Computed values

rhombohedral Ga$_2$Cu$_9$Sc (R$\bar{3}$m, No. 166), substitutional Al on the Ga site (Al$_{Ga}$), 1 out of 8 by PET-OMAD-S (machine-learned potential) -> substitution energy E$_{sub}$ -0.29 eV
rhombohedral BiLa$_2$S (R$\bar{3}$m, No. 166) by DFT (r2SCAN) -> DOS near E$_F$ (about ±0.2 eV) 0.488 states/eV per atom, mean Fermi velocity ⟨v$_F$⟩ 4.622 10⁵ m/s
tetragonal CuNb$_2$Ti (P4mm, No. 99), (110) slab, t$_{film}$ = 9.2 Å by DFT (LDA) (remark: doubtful: it includes the strain energy of another functional's geometry) -> surface energy γ 2.25 J/m²
orthorhombic CoZrGe (Pnma, No. 62), (100) slab, t$_{film}$ = 13.0 Å by DFT (r2SCAN) -> vacuum work function 4.70 eV
LiFeSn2O6 (C2/c) by DFT (PBEsol) (remark: not the ground state) -> Voigt–Reuss–Hill shear modulus 38.37 GPa, VRH Young's modulus 103.3 GPa, maximum local spin moment 3.877 μ_B, Poisson's ratio (Hill) 0.346, speed of sound (longitudinal, polycrystalline) 5.482 km/s, polycrystalline shear wave velocity 2.657 km/s
cubic Al$_8$Cu$_3$Ru (Pm$\bar{3}$m, No. 221), substitutional Si on the Al site (Si$_{Al}$), 1 out of 32 by DFT (r2SCAN) -> unit cell dimension a 5.766 Å, average distance from the impurity site to the 4 nearest atoms 2.425 Å, per-atom volume change ΔV/V$_0$ -0.451 %
tetragonal AlSr$_2$BaO$_4$F (I4/mcm, No. 140), substitutional Ca on the Sr site (Ca$_{Sr}$), 1 out of 8 by DFT (PBEsol) -> theoretical widest gap in the density of states around E$_F$ 4.553 eV, theoretical highest occupied to lowest unoccupied eigenvalue gap 4.553 eV
tetragonal MoWGeSi$_3$ (P4mm, No. 99), substitutional Sn on the Si site (Sn$_{Si}$) (next to 4 Ge, 1 Mo, 1 Si and 4 W), 1 out of 12 by DFT (r2SCAN) -> unit cell dimension a 3.264 Å, lattice parameter c 8.008 Å, average distance from the impurity site to the 10 nearest atoms 2.746 Å, per-atom volume change ΔV/V$_0$ 2.938 %
hexagonal AlB$_2$ (aluminum diboride) (P6/mmm, No. 191), substitutional As on the Al site (As$_{Al}$), 1 out of 18 by WC -> DOS near E$_F$ (about ±0.4 eV) 0.115 states/eV per atom
rhombohedral KAsF$_6$ (potassium hexafluoroarsenate) (R$\bar{3}$m, No. 166), (11$\bar{2}$0) slab, t$_{film}$ = 11.2 Å by DFT (PBEsol) -> ionization potential 9.51 eV
monoclinic Zn$_4$HgS$_2$Te$_3$ (Cm, No. 8), neutral Hg-on-Zn antisite (Hg$_{Zn}$) (site 2 of 4), 30-atom simulation cell, with respect to the elemental phases by r²SCAN+D4 (remark: doubtful: it includes the strain energy of another functional's geometry) -> E$_{form}$ 0.99 eV
tetragonal Pd$_6$NbSc (P4/mmm, No. 123) by SCAN -> DOS near E$_F$ (about ±0.4 eV) 0.420 states/eV per atom
cubic Cr$_4$WSc (F$\bar{4}$3m, No. 216), substitutional Mo on the W site (Mo$_{W}$), with 12.5% molybdenum by DFT (PBEsol) -> DOS near E$_F$ (about ±0.4 eV) 0.730 states/eV per atom
Pt4Cu3Al (C2/m), (100) surface, 5.9 Å film by DFT (r2SCAN) -> surface energy γ 2.01 J/m²
orthorhombic Hg$_2$CdS$_3$ (Imm2, No. 44), (100) slab, t$_{film}$ = 4.1 Å by DFT (r2SCAN) -> ionization potential 5.88 eV
monoclinic NbTa$_3$N$_4$O$_4$ (C2, No. 5) by DFT (PBEsol) -> average electron effective mass 0.36 m0
orthorhombic SnCdZn$_5$O$_8$ (Immm, No. 71) by hybrid DFT (HSE06) -> calculated density 6.713 g/cm^3, mean nearest-neighbour distance 2.118 Å, unit cell dimension a 6.134 Å, unit cell dimension b 6.306 Å, lattice parameter c 8.774 Å, mean interatomic distance between cadmium and its 6 nearest neighbouring atoms 2.280 Å
chalcopyrite silver indium diselenide, substitutional vanadium on the In site, 1 out of 8 by DFT (r2SCAN) -> total spin magnetic moment of the cell 2 μ_B, maximum local spin moment 1.882 μ_B
VMo3Ga2C2 (P3m1) by DFT (r2SCAN) -> unit cell dimension a 3.017 Å, lattice parameter c 13.04 Å, calculated density 8.114 g/cm^3, mean nearest-neighbour distance 2.242 Å, shortest nearest-neighbor distance 2.026 Å
tetragonal AlNi$_2$TaGe$_2$ (I4mm, No. 107) by SCAN (remark: doubtful: it includes the strain energy of another functional's geometry) -> formation enthalpy -0.25 eV/atom
A15 AuTa$_3$, substitutional Ti on the Au site (Ti$_{Au}$), 1 out of 8 by DFT (PBEsol) -> DOS near E$_F$ (about ±0.4 eV) 1.025 states/eV per atom
tetragonal GaInS$_2$ (I4/mcm, No. 140) by DFT (PBEsol) -> formation enthalpy -0.54 eV/atom
rhombohedral NbS$_2$H (R3m, No. 160), sheet, 2L by HSE06+D3 -> cleavage energy E$_{cl}$ 0.34 J/m²
tetragonal Pd$_2$YSi$_2$ (I4/mmm, No. 139), substitutional Pt on the Pd site (Pt$_{Pd}$), with 10% platinum by DFT (r2SCAN) -> DOS near E$_F$ (about ±0.4 eV) 0.453 states/eV per atom